Simulation summary

formula  functional  remark  result
monolayer BiOBr on Td-MoTe2  r²SCAN+rVV10 with HSE06 band edges  this method failed a lab check: a barrier's change between two contacts, against spectra  hole barrier 3.221 eV
I4/mmm SrGa₄(112)/P4₂/m PdS(001) interface  r²SCAN+rVV10  -  shortest distance across 2.33 Å; interface dipole -1.38 eV